DFT results

When a (101)-oriented surface of Hf<sub>2</sub>PdSb<sub>3</sub> [P-4m2, #115] (top layer half a plane of Sb, then Sb and Pd and, on the other side, top layer half a plane of Sb, then Sb and Hf) is calculated with DFT-r2SCAN, the average surface energy is 1.15 J/m2 and the mean surface stress (f<sub>xx</sub> + f<sub>yy</sub>)/2 (tension positive) is 1.4 N/m.
We ran r2SCAN+rVV10 with HSE06 band edges on a native Bi interstitial in BiSbTe<sub>3</sub> [P2/m, #10] (remark: further charges may be stable) and found that its (+/3+) charge transition level above the VBM is 0.51 eV and its (+/3+) charge transition level below the CBM is 0.12 eV.